First-principles data

trigonal Au2 Ni7 (space group #162), Fe substitutional on Ni (FeNi) (next to 6 Au and 6 Ni), 1 in 21
functional: r2SCAN meta-GGA
energy of substitution: -0.29 eV

monoclinic Ir1 La1 O4 (space group #14), Co substitutional on Ir (CoIr), 1 in 4
functional: vdW-DF-cx
remark: doubtful: it includes the strain energy of another functional's geometry
energy of substitution: 0.10 eV

monoclinic Al1 Ca6 Mg5 (space group #12), Mn substitutional on Mg (MnMg) (site 1 of 3), 1 in 10
functional: DFT-LDA
remark: doubtful: it includes the strain energy of another functional's geometry
energy of substitution: 2.20 eV

tetragonal Al2 Ge1 Se1 (space group #122), I substitutional on Se (ISe), 1 in 10
functional: TPSS
remark: doubtful: it includes the strain energy of another functional's geometry
energy of substitution: 2.26 eV

tetragonal Al4 Ca1 Ir1 Si2 (space group #123), Sr substitutional on Ca (SrCa), 1 in 4
functional: r²SCAN+SOC
energy of substitution: -0.11 eV

monoclinic C1 Ge3 Si1 (space group #8), P substitutional on C (PC) (next to 3 Ge and 1 Si), 1 in 6
functional: PET-OMat-S (machine-learned potential)
energy of substitution: -1.46 eV

beta-Y2Si2O7 (space group C2/m), Cu substituting for Si, 1 in 6
functional: DFT (PBEsol)
energy of substitution: 10.36 eV

tetragonal In1 Pt12 Sn3 (space group #123), Pd substitutional on Pt (PdPt) (site 1 of 5), 1 in 24
functional: r2SCAN meta-GGA
energy of substitution: -0.11 eV

monoclinic C3 Ge1 Si3 Sn1 (space group #6), Sb substitutional on Sn (SbSn), 1 in 4
functional: PET-OMat-S (machine-learned potential)
energy of substitution: 1.29 eV

hexagonal C1 Cr1 Mo2 N2 (space group #187), P substitutional on N (PN), 1 in 8
functional: optB88-vdW
remark: doubtful: it includes the strain energy of another functional's geometry
energy of substitution: 1.47 eV

monoclinic Al1 Ga2 N1 P2 (space group #8), In substitutional on Ga (InGa) (site 1 of 4), 1 in 12
functional: DFT (PBEsol)
energy of substitution: 0.34 eV

La2NiGeO6 (space group C2/m), In substituting for Ge, 1 in 4
functional: HSE06 hybrid DFT
remark: not the ground state; doubtful: it includes the strain energy of another functional's geometry
energy of substitution: 3.28 eV